Simulation summary

HSE06 with spin-orbit coupling where it matters, at 300 K predicts that ilmenite-type ZnSnO$_3$ has a conduction-band DOS effective mass from HSE06 of 0.24 m₀.
HSE06 with spin-orbit coupling where it matters, at 300 K predicts that hexagonal Zn$_2$Ti$_3$O$_8$ (P6$_3$mc) has a conduction-band DOS effective mass from HSE06 of 7.14 m₀.
HSE06 with spin-orbit coupling where it matters, at 300 K predicts that orthorhombic CaRh$_2$O$_4$ (Pnma) has a conduction-band DOS effective mass from HSE06 of 1.07 m₀.
HSE06 with spin-orbit coupling where it matters, at 300 K predicts that trigonal In$_2$Ga$_4$O$_9$ (P-3c1) has a conduction-band DOS effective mass from HSE06 of 0.24 m₀.